* Ga₃AlP₄ [P4̄3m], Sr replacing Ga, an ordered alloy: r²SCAN with HSE06 band edges (remark: such peaks were too low in GaN; this method missed its lab check on levels) emission peak energy for radiative electron capture in charge state 0 1.34 eV
* the reaction ZrCpCl3* + SiI3* → ZrCpCl2* + SiClI3* on Si-terminated ZrSi2(021) (axes c < a < b): r²SCAN+rVV10//rev-vdW-DF2 (remark: the same calculation in rev-vdW-DF2 missed its lab check; the saddle has no imaginary mode on a rigid slab; close to its periodic image, so may depend on the cell's size; a lower path, on which other bonds change too, may exist) activation energy Ea (reference: reactants adsorbed separately) 1.13 eV
* polar orthorhombic (Pca21) Hf0.5Zr0.5O2, clamped to the polar phase's (011) plane at +1% biaxial strain, in its own lowest orientation, one quasi-random Hf16Zr16O64 cell: HSE06 on r²SCAN+rVV10 geometries (remark: not checked against measurements) ΔE relative to the polar Pca2_1 film 0.0 meV per formula unit
* bixbyite diindium trioxide, Zn replacing In, C2-symmetric In site, charge +3, 2 unpaired electrons, no free-carrier scattering, 1e20 defects/cm³: r²SCAN + T-matrix and Boltzmann transport (remark: this method missed its lab check on dopants that give free carriers; the defect's scattering is probably a little low; leaves out scattering by the defect's spin or reorientation; rough, as an atom is too loosely held to be harmonic; sensitive to a small gap between the defect's levels) mean phonon-defect scattering rate at 0.5 THz (force-constant perturbation only) 8.2 ns⁻¹, mean phonon-defect scattering rate at 1 THz (force-constant perturbation only) 210 ns⁻¹, mean phonon-defect scattering rate at 1.5 THz (force-constant perturbation only) 41 ns⁻¹, mean phonon-defect scattering rate at 2 THz (force-constant perturbation only) 33 ns⁻¹, mean phonon-defect scattering rate at 3 THz (force-constant perturbation only) 110 ns⁻¹, mean phonon-defect scattering rate at 4 THz (force-constant perturbation only) 110 ns⁻¹
* monoclinic gallium sesquioxide, Sn replacing Ga complexed with Be replacing Ga, charge +1, spin 1/2, on the Ga site with 4 O at a mean 1.84 Å and the Ga site with 6 O at a mean 2.00 Å, about Cs symmetry, nucleus: Ga with 6 O at 1.94 to 2.09 Å, 4.18 Å from the atom with the most spin, mean of 2 alike: PBEsol on HSE06 geometries (remark: the isotropic part lacks core polarization) ⁶⁹Ga isotropic hyperfine coupling -9.04 MHz, axial hyperfine coupling constant b of ⁶⁹Ga (with A∥ = a + 2b) 0.21 MHz
* hydrolysis of the Si–C bond of SiF₃-CH₃ (a low-k organosilicate cluster model) in aqueous solution, 1 further explicit water, in pure water, an alternative to the lowest path found, associative path: ωB97M-V/C-PCM//B3LYP-D4 (remark: this method missed its lab check; a structure keeps a stray imaginary mode) maximum Gibbs energy rise from the reactants or any minimum to a later transition state at 25 °C 174.5 kJ/mol
* amorphous 3:1:1 indium-gallium-zinc oxide, O atom (bonded to 2 In and 2 Ga; to 2 In and 1 Ga without the defect; 2.86 Å from the defect) at interstitial H (charge -1; as H on metal; nearest metals Zn at 1.6 Å, In at 1.9 Å, In at 3.0 Å, In at 3.4 Å and In at 3.5 Å): DFT-r2SCAN (remark: such values missed their lab check; a learned potential made the glass; usually not the lowest form at this charge) nuclear quadrupole coupling constant C_Q of ¹⁷O 3.13 MHz, η (EFG) 0.57
* clean monoclinic HfO₂(001) surface, surface Hf atom (bonded to 6 O, and to O of the adsorbate; 1.2 Å below the adsorbate-free surface's top heavy atom) beside intact adsorbed RuO4, coverage 0.95 per nm²: r²SCAN ΔSCF on r²SCAN+rVV10 geometries (remark: its lab check passed, but had no case like this; the surface is metastable, as it has a lower form; its calibration, in a metal, may not carry over; a bond of the surface opens; less sure for a transition metal in a compound) Hf 4f7/2 core-level binding energy (CLBE, from the surface's pre-adsorption vacuum level, aligned to one measured peak) 21.98 eV